Computed values

1. Zr₂TiS₅Se [No. 8]: r²SCAN+D3(BJ) minimum first-shell coordination distance d_min of S 2.423 angstrom, maximum distance from S to its first-shell neighbors 2.573 angstrom
2. SnTe3 [P4/nmm]: DFT-LDA density of states within about 0.2 eV of the Fermi energy 0.469 states/eV per atom